Computed values

C8H7NO2 (P2_1) (at p = 0.5 GPa) was studied in r2SCAN+D3(BJ), where its frequency of the lowest Γ-point optical mode (negative values denote imaginary frequencies) equals 48.51 1/cm. Co7In (Fm-3m) was studied in PBEsol, where its frequency of the lowest Γ-point optical mode (negative values denote imaginary frequencies) equals 54.23 1/cm. Ba5Hf4Te13 (I4/mmm) was studied in MACE-MPA-0 (machine-learned potential), where its frequency of the lowest Γ-point optical mode (negative values denote imaginary frequencies) equals -42.26 1/cm. In5NAs4 (I4/mmm) was studied in PET-OMat-S (machine-learned potential), where its frequency of the lowest Γ-point optical mode (negative values denote imaginary frequencies) equals -224.6 1/cm. Within MACE-MPA-0 (machine-learned potential), YSc4InN6 (P3m1) is found to have a frequency of the lowest Γ-point optical mode (negative values denote imaginary frequencies) of 79.31 1/cm. Al2NbW5 (Cmmm) was studied in PET-MAD-S 1.6 (machine-learned potential), where its frequency of the lowest Γ-point optical mode (negative values denote imaginary frequencies) equals 32.99 1/cm. Within PBEsol, Li9NSe3 (Pm-3m) is found to have a frequency of the lowest Γ-point optical mode (negative values denote imaginary frequencies) of 126.3 1/cm, an average ε_∞ of 5.039, an absorption edge at α = 10 μm⁻¹ of 3.625 eV, a R(589 nm) of 18.48 %, an index of refraction at 589 nm of 2.508 and an imaginary part of the refractive index at 589 nm of 0.002. Within SevenNet-l3i5 (machine-learned potential), PuAsTe (P4/nmm) (remark: doubtful: it relaxed to a cell whose proportions differ from the given one's by over 8%) is found to have a frequency of the lowest Γ-point optical mode (negative values denote imaginary frequencies) of 31.89 1/cm. Within PET-OMAD-S (machine-learned potential), Sc4IrAu2Zn (R-3m) is found to have a frequency of the lowest Γ-point optical mode (negative values denote imaginary frequencies) of 50.77 1/cm. Within PBEsol, Rh2CoAl4 (P4/mmm) is found to have a frequency of the lowest Γ-point optical mode (negative values denote imaginary frequencies) of 130.0 1/cm. C8H18N2O4 (C2/m) was studied in PET-OMat-S+D3(BJ) (machine-learned potential), where its frequency of the lowest Γ-point optical mode (negative values denote imaginary frequencies) equals -142.5 1/cm. Within PET-OMAD-S+D3(BJ) (machine-learned potential), InBr (Cmcm) (-3% biaxial strain in the (010) plane) is found to have a frequency of the lowest Γ-point optical mode (negative values denote imaginary frequencies) of 28.41 1/cm. Within PET-OMat-S (machine-learned potential), Zr4RhGa (P4/mcc) is found to have a frequency of the lowest Γ-point optical mode (negative values denote imaginary frequencies) of 73.39 1/cm. Within PET-OMat-S (machine-learned potential), Mn4FePtNi4 (P4mm) (remark: doubtful: it relaxed to a cell whose proportions differ from the given one's by over 8%) is found to have a frequency of the lowest Γ-point optical mode (negative values denote imaginary frequencies) of 64.06 1/cm. Ti2Cr2AlC3 MAX phase was studied in MACE-MPA-0 (machine-learned potential), where its frequency of the lowest Γ-point optical mode (negative values denote imaginary frequencies) equals 68.94 1/cm. TiMoCo6 (Fm-3m) was studied in PET-OMat-S (machine-learned potential), where its frequency of the lowest Γ-point optical mode (negative values denote imaginary frequencies) equals 109.9 1/cm.